Simulation summary

amorphous carbon-doped silicon oxide (SiCOH) with a methyl/Si molar ratio of one third (represented by Si30C10O55H30), reaction Si-CH3 + HF → Si-F + CH4 of one molecule with one Si-CH3 bond, avg. over 3 typical bond sites; rev-vdW-DF2 on r²SCAN+rVV10 geometries (remark: barely checked against measurements; the glass is a bond-switching model; probably about 0.2 eV too low, to judge by coupled cluster on molecules); reaction barrier measured from the free molecule and the empty glass: 1.41 eV; reaction barrier measured from the molecule's most stable state beside the bond: 1.86 eV
XeF2 on Si(110) whose top Si atoms each carry one H, intact molecule, surface coverage 0.80 nm^-2; RPBE-D3//r²SCAN+rVV10 (remark: not checked against measurements; at best metastable, as a reacted form is lower in r2SCAN+rVV10); adsorption energy, defined as E(adsorbate/surface) − E(surface) − E(free adsorbate): -0.19 eV
hydroxylated α-cristobalite SiO2(101) (single silanols, 4.9 OH/nm²), F atom (bonded to P; one of 5 alike) of intact adsorbed PF5, adsorbed at an areal density of 0.61/nm²; PBEsol ΔSCF on r²SCAN+rVV10 geometries (remark: not checked against measurements; at best metastable, as a reacted form is lower); E_B(F 1s) − E_B(F 1s of gaseous PF5, site bonded to P at 1.54 Å): -2.19 eV
gas-phase silylation reaction InCl3 + SiH2Cl2 → In(SiHCl2)Cl2 + HCl; CCSD(T)//ωB97X-D3(BJ) (remark: not checked against measurements); Δ_rH(298 K): 69.8 kJ mol⁻¹
wz-AlN with Zr and compensating vacancies on 6.25% and 2.08% of the cation lattice sites, respectively, film orientation (0001), -1% biaxial strain, single quasi-random Al44Zr3N48 supercell, mono-domain; LDA (remark: not checked against measurements); stiffness coefficient C11: 373 GPa; stiffness coefficient C12: 160 GPa; stiffness coefficient C13: 119 GPa; stiffness coefficient C33: 328 GPa; stiffness coefficient C44: 103 GPa
an adlayer of CH3O on Al-terminated Al3Ta(110), 1.4 nm² cell; optB88-vdW//rev-vdW-DF2 (remark: not checked against measurements; the surface itself rearranges; may be far too high, as forms that rebuild the surface were set aside); average formation energy ΔE_form per adsorbed species at 11.5 adsorbates/nm², with gaseous CH4, H2O and H2 as references: -0.17 eV; average formation energy ΔE_form per adsorbed species at 12.9 adsorbates/nm², with gaseous CH4, H2O and H2 as references: -0.02 eV
atomistic model 4 of SiO2 on the basal planes of 4H-SiC, C atom (bonded to 1 C at 1.53 Å and 3 Si at 1.90 to 1.93 Å; 1.2 Å from the defect's centre; 1.3 Å into the 4H-SiC from the interface at the Si face (0001) of 4H-SiC) at a regular C-C bond with added H (charge 0; spin moment 1 μB; 1.0 Å into the 4H-SiC from the interface at the Si face (0001) of 4H-SiC) in a stack; PBEsol ΔSCF on HSE06 geometries (remark: atoms' shifts narrowly missed their lab check; one small model of the interface; the mean of any spin-split line; the passivant doesn't stay bonded at the defect; the named bond stays whole, and another breaks); ΔBE (C 1s, same atom, with defect minus without): 0.09 eV
clean Cu(111), one impact of a neutral 25 eV F atom, θ_i = 0° from the normal, aim point 0.1 Å off the topmost Cu, impact parameter b = 0.10 Å (top Cu) and 1.36 Å (Cu, 2.1 Å deep), T_slab = 0 K, depth = 0 at the topmost host atom, positive downward; r²SCAN molecular dynamics (remark: the pseudopotentials make the closest collision's repulsion too low; one trajectory, not a mean); substrate kinetic energy E_k at 0.5 fs: 0.00 eV; substrate kinetic energy E_k at 4.3 fs: 0.00 eV; substrate kinetic energy E_k at 8 fs: 0.00 eV; substrate kinetic energy E_k at 12.5 fs: 5.87 eV; substrate kinetic energy E_k at 15 fs: 15.98 eV; substrate kinetic energy E_k at 21.7 fs: 16.48 eV
ZnInGaO4 [No. 160], Y on the Zn site (Y_Zn), ordered structure, charge state +1, phonon-carrier scattering neglected, defect concentration 1×10²⁰ cm⁻³, directionally averaged; HSE06 (partly with r²SCAN force constants) + T-matrix and Boltzmann transport (remark: the same calculation in r2SCAN missed its lab check on dopants that give free carriers; the defect's scattering is probably a little low; the real, disordered material conducts heat much less well); lattice thermal conductivity κ_L at 300 K including only the force-constant perturbation of the defect: 22.0 W m-1 K-1
borosilicate glass B-O scission by HF (aqueous, cluster model BF2-OSi(OH)3), 3 extra explicit H2O, [etchant] = 1 M, associative pathway; PBE0-D3(BJ)/SMD//B3LYP-D4 (remark: this method missed its lab check; rough, as its top isn't a saddle); Gibbs free energy barrier at 25 °C (largest rise from the reactants or any preceding minimum): 89.6 kJ mol⁻¹; common logarithm of the transition-state theory (TST) rate per bond per second in 1 molar etchant at 25 °C: -2.9
hydroxylated monoclinic ZrO2(-111), with 4.5 bridging OH per nm², tetrakis(dimethylamido)zirconium adsorbed on a full inhibitor layer of (dimethylamino)trimethylsilane (bound by SiMe3(NMe2) + H* → SiC3H9* + C2H7N; 3.0 per nm²), 1.33 nm² cell; optB88-vdW//r²SCAN+rVV10 (remark: not checked against measurements); adsorption energy for molecular (undissociated) adsorption, negative if favourable: -0.93 eV
reaction Ru(hfac)2(CO)2* → Ru(hfac)2(CO)* + CO* on Ru(0001), hfac: hexafluoroacetylacetonate; optB88-vdW//rev-vdW-DF2 (remark: this method puts whole depositions too far uphill); ΔE_rxn (species adsorbed separately): -1.46 eV
4-monolayer MoSe2 film in the AbA/BcB/CaC/AbA configuration, site letters run upward, anions uppercase, doped between two symmetric gate electrodes, Fermi statistics at 300 K, nuclei fixed, step = V_above − V_below with each vacuum potential extrapolated to mid-height between the outermost atoms; rev-vdW-DF2 with spin-orbit coupling (remark: the same calculation in r2SCAN+rVV10 missed its lab check); electrostatic potential difference across the stack at a hole concentration of 3×10¹³ cm⁻²: -50.9 mV; electrostatic potential difference across the stack at a hole concentration of 1×10¹³ cm⁻²: -110.7 mV; electrostatic potential difference across the stack at a hole concentration of 0.3×10¹³ cm⁻²: -146.5 mV; potential jump at n = p = 0: -165.0 mV; potential step at an n-type carrier density of 0.3×10¹³ cm⁻²: -145.8 mV; potential step at an n-type carrier density of 1×10¹³ cm⁻²: -108.0 mV
amorphous In-Ga-Zn oxide (In:Ga:Zn = 5:1:3), O atom (neighbours Zn at 1.98 Å (which has 5 O), Zn at 2.06 Å (4 O), In at 2.13 Å (5 O), In at 2.17 Å (6 O)), defect-free, quenched sample 1, 1 eV broadening, energy scale calibrated to ZnO's measured peak; r²SCAN with a full core hole (remark: not checked against measurements; a learned potential made the glass); O K-edge absorption intensity at the top of peak 1 of 3 (as a cross section): 1.13 Mb; O K-edge XAS peak cross-section (peak 2 of 3): 1.00 Mb; peak absorption cross section σ_peak at the oxygen K edge (3rd peak out of 3): 0.58 Mb
amorphous 1:2:1 indium-gallium-zinc oxide, metal atom (of those within 4 Å) whose 1s level changes most at interstitial H (charge +1); HSE06 on r²SCAN geometries (remark: such values missed their lab check; a learned potential made the glass; some sites include a lasting rearrangement of the glass); upper end of the range of unsigned ⁷¹Ga quadrupole couplings C_Q at 5 such gallium sites: 23.6 MHz; standard deviation (1σ) of the magnitude of the ⁷¹Ga quadrupolar coupling constant C_Q over 5 sites where that atom is Ga: 4.6 MHz
amorphous-phase Ga2O3, O atom (bonded to 3 Ga at 1.86 to 1.95 Å), undefected host, quenched structure no. 3; r²SCAN (remark: such values missed their lab check; a learned potential made the glass); electric quadrupole coupling constant C_Q of the O-17 nucleus: 4.96 MHz; quadrupolar asymmetry: 0.43